Compound	Space group	System	Method	Remark	Result
CaB2HfO6	No. 167	-	MACE-MPA-0 (machine-learned potential)	-	formation energy -3.1 eV/atom
Ti8Pd	No. 139	-	EAM (force field)	doubtful: it relaxed to a cell whose proportions differ from the given one's by over 8%	atomic volume 18 Å³/atom
Nb2SnSe6	No. 164	-	rVV10	-	atomic volume 24 Å³/atom
VPt5	No. 65	cell parameters taken from TiPt5	DFT-LDA	-	magnetic moment 0.1 μ_B/atom
Ag2HgCl2Br2	No. 5	+3.38% shear, axes [001] and [010]	r2SCAN meta-GGA	without LO-TO splitting	maximum zone-center phonon frequency (no LO-TO splitting) 218 cm^-1
YMoC2	P63/mmc	-	HSE12+SOC	-	D(E) averaged from about 0.2 eV below to about 0.2 eV above EF 0.323 states/eV per atom
SrZnB2O5	C2	-	DFT-LDA	doubtful: it includes the strain energy of another functional's geometry	formation energy -2.7 eV/atom
AlBN2	No. 115	-	LAK	-	atomic volume 8 Å³/atom
L12 VRh3	-	-1.5% [111] uniaxial strain	GGA-PBEsol	-	lowest optical-branch frequency at the BZ center (negative for an imaginary mode) 129.1 cm^-1
R-Nb2O5	C2/m	-1% uniaxial strain along [010]	r2SCAN meta-GGA	-	longest Nb–neighbour distance in the first coordination sphere 2.213 angstrom; mean transverse strain ε_trans 0.316 %
BaZnO2	No. 63	under 10 GPa	HSE06 hybrid DFT	-	calculated Eg^dir 4.200 eV
B12AsP	No. 160	-	GLLB-SC	-	calculated energy gap 3.7 eV
MoSiC2	No. 186	-	HSE06 hybrid DFT	doubtful: it includes the strain energy of another functional's geometry	formation energy 0.3 eV/atom
InAl3P4	P3m1	-	HISS	-	calculated energy gap 2.5 eV
NbPtSi	P63mc	-	HSE06 hybrid DFT	-	D(E) averaged from about 0.2 eV below to about 0.2 eV above EF 0.509 states/eV per atom
Cd3Pd3Zn2	No. 71	-	HISS	-	D(E) averaged from about 0.4 eV below to about 0.4 eV above EF 0.219 states/eV per atom